Simulation summary

formula & case & functional & remark & quadrupole coupling C_Q of ¹¹⁵In [MHz] \\
\hline
amorphous InGaZnO4 with a low mass density of 4.75 g cm⁻³ & In atom (bonded to 5 O; 3.95 Å from the defect) at interstitial H (charge -1; as H on metal; nearest metals In at 1.9 Å, In at 2.1 Å, In at 2.8 Å, In at 2.8 Å and Zn at 2.9 Å) & HSE06 on r2SCAN geometries & such values missed their lab check, which had only other elements; a learned potential made the glass; the structure isn't a minimum in HSE06; usually not the lowest form at this charge & 225 \\